Calculated properties

Formula, Space group, Functional, N(E) within ~0.4 eV of EF [states/eV per atom]
Pt2CuGa, No. 123, DFT-LDA, 0.230